DFT results

Q: What does HSE give for Ni replacing Al (11-fold site) in intermetallic ZrPdAl5 [P4/mmm] (sublattice concentration 1/20)?
A: The mean density of states in a window of roughly ±0.4 eV centred on EF is 0.254 states/eV per atom.

Q: What does GGA-PBEsol give for As replacing S (site 3 of 3) in ordered PbS0.75Se0.25 [Cmmm] (sublattice concentration 1/12)?
A: The substitutional energy is 1.60 eV.

Task: estimate the GGA-PBEsol result for a (10-10)-oriented surface of intermetallic CaIn2Bi2 [P6_3/mmc] (slab thickness = 8.0 Å).
Answer: calculated bandgap 0.00 eV

Q: What does r²SCAN give for V2Co [I4/mcm]?
A: The volume per atom is 12.4 Å^3/atom.

Q: What does mBEEF give for a neutral Ga-on-P antisite defect in In2GaPSb2 [P3m1] (periodic cell with 24 atoms) (remark: doubtful: the moment doesn't fit the electron count, so bands are partly filled on this k-mesh)?
A: The calculated E_gap (HOMO-LUMO) is 0.000 eV.

Task: estimate the HSE06+D3(BJ) result for an atomically thin sheet of zirconium vanadium selenide (Zr2VSe6) [R-3] (2-layer slab).
Answer: magnetic moment 0.11 μ_B/atom

Q: What does PET-OMAD-S (machine-learned potential) give for the (010) surface of NiAs-type IrSn [P63/mmc] (10.3 Å film)?
A: The surface energy is 1.26 J m-2.

Q: What does HISS give for the (010) surface of In2VO5 [Cmcm] (10.7 Å film)?
A: The magnetic moment is 0.12 μ_B/atom.

Task: estimate the GGA-PBEsol result for Sb substituting for Sn in GeSi2C2Sn [P63mc] (1 in 8).
Answer: mean density of states in a window of roughly ±0.4 eV centred on EF 0.207 states/eV per atom

Task: estimate the PBEsol+DMFT result for CaCu3Si3GeO12 [R-3].
Answer: largest long-lived d-shell local moment in the paramagnetic state 0.865 Bohr magnetons and largest instantaneous d-shell magnetic moment 0.940 Bohr magnetons

Q: What does r²SCAN give for the (100) surface of PtSbSe [Pmn21] (10.2 Å film)?
A: The surface energy is 0.69 J m-2.

Task: estimate the BLYP result for Pb replacing Li (site 2 of 5) in Li4TeO5 [P-1] (sublattice concentration 1/16) (remark: doubtful: it includes the strain energy of another functional's geometry).
Answer: substitutional energy 3.99 eV

Task: estimate the HSE result for TaSi2C3 [Cm].
Answer: mean density of states in a window of roughly ±0.4 eV centred on EF 0.203 states/eV per atom

Task: estimate the r2SCAN+rVV10 result for a (001)-oriented surface of thallium iron bromide (TlFeBr3) [Pnma] (slab thickness = 7.5 Å).
Answer: maximum spin magnetic moment on a single atom 3.601 Bohr magnetons

Task: estimate the r²SCAN result for YLuNi8Cd2 [P-4m2].
Answer: calculated bandgap 0.00 eV

Task: estimate the PET-MAD-S 1.6 (machine-learned potential) result for S replacing N (site 3 of 6) in zirconium titanium niobium nitride (Zr2TiNb3N6) [P3m1] (sublattice concentration 1/24).
Answer: substitutional energy 2.90 eV